Compound	Space group	Case	Method	Result
LaGaSe₂	Pm	neutral antisite Ga on the La sublattice (Ga_La), 24-atom cell	HSE06 hybrid DFT	theoretical widest gap near the Fermi level 0.749 eV; theoretical gap between filled and empty levels 0.000 eV
Cd4SSe2Te	Amm2	-	r2SCAN meta-GGA	volume 29.5 Å³ per atom